With MACE-MPA-0 (machine-learned potential), we obtain for 14H-SiC in P3m1 (-1.5% biaxial strain in the (10-10) plane) an energy relative to the unstrained structure of 7.820 meV per atom and a direction-averaged in-plane stress σip (positive for tension) of -8.119 GPa.
Calculations on HfCl4 in P2/c (-3% uniaxial strain along [001]) with PET-MAD-S 1.6+D3(BJ) (machine-learned potential) yield an energy relative to the unstrained structure of 3.063 meV per atom and a tension-positive uniaxial stress of -1.175 GPa.
Calculations on ScZnAlO4 in No. 160 (biaxially strained by +2% in the (0001) plane) with DFT-PBE yield an energy relative to the unstrained structure of 7.490 meV per atom and a direction-averaged in-plane stress σip (positive for tension) of 5.177 GPa.
With PET-OMat-S (machine-learned potential), we obtain for In8SeSTe6 in No. 35 ([010] axis strained uniaxially by +3%) an energy relative to the unstrained structure of 2.240 meV per atom and a tension-positive uniaxial stress of 0.709 GPa.
Calculations on BiSb3Se6 in No. 160 (shear strain of +2.25% between the [1-100] and [0001] directions) with PBE+D3 yield an energy relative to the unstrained structure of 0.956 meV per atom and a shearing stress (τ) of 0.503 GPa.
Calculations on MgZnO2 in No. 115 (shear strain of +1.5% between the [100] and [001] directions) with DFT-PBE yield an energy relative to the unstrained structure of 0.605 meV per atom and a shearing stress (τ) of 1.066 GPa.
Calculations on Al3AsSb2 in No. 156 (biaxially strained by +3% in the (11-20) plane, cell otherwise fixed) with DFT (LDA) yield an energy relative to the unstrained structure of 20.72 meV per atom and a direction-averaged in-plane stress σip (positive for tension) of 3.939 GPa.
With PW91, we obtain for a sheet of C (+1% in-plane uniaxial strain perpendicular to the shortest lattice vector) (remark: doubtful: the k-mesh, or the interpolation on it, may be too coarse) an energy relative to the unstrained structure of 1.919 meV per atom and a uniaxial stress as force per unit width (positive for tension) of 2.769 N/m.
Calculations on MgZn2O3 in Cmc21 (+3% biaxial strain in the (001) plane) with rigid-ion Morse (force field) yield an energy relative to the unstrained structure of 7.356 meV per atom and a direction-averaged in-plane stress σip (positive for tension) of 1.441 GPa.
With MACE-MPA-0+D3(BJ) (machine-learned potential), we obtain for Rb3Ge3Br2ClI6 in No. 8 (biaxially strained by +1.5% in the (001) plane) an energy relative to the unstrained structure of 1.210 meV per atom and a direction-averaged in-plane stress σip (positive for tension) of 0.322 GPa.
With DFT-PBEsol, we obtain for PbSrTi2O6 in No. 99 (under uniaxial strain of +3% in the [110] direction, other dimensions fixed) an energy relative to the unstrained structure of 9.740 meV per atom and a tension-positive uniaxial stress of 8.802 GPa.
With PBEsol+D3, we obtain for NaLiMg2F6 in No. 38 (biaxially strained by +2% in the (100) plane, cell otherwise fixed) an energy relative to the unstrained structure of 3.811 meV per atom and a direction-averaged in-plane stress σip (positive for tension) of 2.688 GPa.
Calculations on Li6ZnO4 in No. 137 (biaxially strained by +1% in the (001) plane) with DFT-PBE yield an energy relative to the unstrained structure of 0.888 meV per atom and a direction-averaged in-plane stress σip (positive for tension) of 1.936 GPa.
With SevenNet-l3i5 (machine-learned potential), we obtain for MnFe6Pt2Pd in No. 99 ([001] axis strained uniaxially by +1%) (remark: doubtful: it relaxed to a cell whose proportions differ from the given one's by over 8%) an energy relative to the unstrained structure of 0.280 meV per atom and a tension-positive uniaxial stress of 0.623 GPa.
Calculations on MgLa2O4 in No. 139 (biaxially strained by +1.6% in the (001) plane, cell otherwise fixed) with DFT-PBEsol yield an energy relative to the unstrained structure of 6.406 meV per atom and a direction-averaged in-plane stress σip (positive for tension) of 4.643 GPa.
Calculations on rock-salt PbSe ([110] axis strained uniaxially by -1.6%) with DFT (LDA) yield an energy relative to the unstrained structure of 0.930 meV per atom and a tension-positive uniaxial stress of -0.848 GPa.
With DFT-r2SCAN, we obtain for BaCaTi2O6 in P4/mmm (+0.8% uniaxial strain along [110]) an energy relative to the unstrained structure of 0.634 meV per atom and a tension-positive uniaxial stress of 2.359 GPa.
Calculations on CaTaO3 in No. 221 ([110] axis strained uniaxially by +1.5%) with SevenNet-l3i5 (machine-learned potential) yield an energy relative to the unstrained structure of 0.717 meV per atom and a tension-positive uniaxial stress of 1.205 GPa.
Calculations on spinel Ni3S4 (biaxially strained by -0.8% in the (001) plane) with SevenNet-l3i5 (machine-learned potential) yield an energy relative to the unstrained structure of 0.946 meV per atom and a direction-averaged in-plane stress σip (positive for tension) of -1.278 GPa.
Calculations on NaAlAsI in No. 69 (biaxially strained by -0.5% in the (010) plane) with DFT-PBE yield an energy relative to the unstrained structure of 0.331 meV per atom and a direction-averaged in-plane stress σip (positive for tension) of -0.267 GPa.
Calculations on a sheet of VSnSe4 (-1% in-plane uniaxial strain perpendicular to the shortest lattice vector) with SevenNet-l3i5 (machine-learned potential) yield an energy relative to the unstrained structure of 0.483 meV per atom and a uniaxial stress as force per unit width (positive for tension) of -0.400 N/m.
With SCAN, we obtain for LiInO2 in No. 141 (biaxially strained by +2.4% in the (001) plane) an energy relative to the unstrained structure of 7.892 meV per atom and a direction-averaged in-plane stress σip (positive for tension) of 5.202 GPa.
With rigid-ion Morse (force field), we obtain for Ba2TiSnO6 in No. 99 (biaxially strained by +2% in the (001) plane, cell otherwise fixed) (remark: doubtful) an energy relative to the unstrained structure of 11.37 meV per atom and a direction-averaged in-plane stress σip (positive for tension) of 6.429 GPa.
With DFT-PBEsol, we obtain for ScGa3O6 in No. 8 (biaxially strained by +2% in the (001) plane) an energy relative to the unstrained structure of 4.661 meV per atom and a direction-averaged in-plane stress σip (positive for tension) of 3.741 GPa.